DFT results

SrSnS2 (P21/c, no. 14), (001)-oriented surface, top layer S, then Sn
functional: r²SCAN+rVV10
S surface-atom displacement along the outward normal, referenced to the slab center: -0.12 Å